Simulation summary

r²SCAN run on SbGaSe2Te, bromine dopant on a selenium site (2-fold site) in a sheet, 1 of 8 replaced finished: substitution energy = 0.19 eV
GGA-PBEsol run on AgCsTeS3 [P21/c], cadmium dopant on a silver site, 1 of 4 replaced finished: substitution energy = -0.25 eV
optB86b-vdW run on Al3Cu2 [P-3m1], vanadium dopant on an aluminum site (11-fold site), 1 of 18 replaced (remark: doubtful: it includes the strain energy of another functional's geometry) finished: substitution energy = 0.77 eV
r²SCAN run on TiPdGe [P-62m], Sb substituting for Pd, 1 in 9 finished: substitution energy = 2.83 eV
SCAN+rVV10 run on W2MoVTe8 [P3m1], Sb substituting for Te (site 3 of 8), 1 in 24 (remark: doubtful: it includes the strain energy of another functional's geometry) finished: substitution energy = 1.11 eV
r²SCAN run on HfPdSb [Pnma], Cd substituting for Sb, 1 in 8 finished: substitution energy = 0.80 eV
MS0 run on Sb6Se2Te7 [P1], Sn substituting for Sb (site 6 of 6), 1 in 12 (remark: doubtful: it includes the strain energy of another functional's geometry) finished: substitution energy = -0.13 eV
HSE06 run on CuNb2Ti [P4mm], vanadium dopant on a titanium site, 1 of 8 replaced finished: substitution energy = 0.42 eV
GGA-PBEsol run on Co9GdSi2 [I41/amd], iron dopant on a cobalt site (12-fold site), 1 of 18 replaced finished: substitution energy = -0.09 eV
GGA-PBEsol run on Ir3PtGa4 [P4/mmm], Hg substituting for Ga (14-fold site), 1 in 16 finished: substitution energy = 2.19 eV
r2SCAN+D3(BJ) run on VMo2TiS8 [P3m1], phosphorus dopant on a sulfur site (site 2 of 8), 1 of 24 replaced finished: substitution energy = 2.24 eV
SOGGA run on Ta2W3TiC6 [P4mm], V substituting for Ta (site 2 of 2), 1 in 8 (remark: doubtful: it includes the strain energy of another functional's geometry) finished: substitution energy = 0.14 eV
HSE06 run on Ba2GaBi5 [I4mm], Sn substituting for Bi (12-fold site), 1 in 20 (remark: doubtful: it includes the strain energy of another functional's geometry) finished: substitution energy = -0.28 eV
PET-OMat-S (machine-learned potential) run on Au5Eu [P6/mmm], lutetium dopant on a europium site, 1 of 6 replaced finished: substitution energy = 0.60 eV
r²SCAN run on Al2Ir3Mn [P4/mmm], gallium dopant on an aluminum site, 1 of 8 replaced finished: substitution energy = 1.18 eV
r²SCAN run on Ta2SrBaO7 [Immm], nitrogen dopant on an oxygen site (site 4 of 5), 1 of 28 replaced finished: substitution energy = 5.10 eV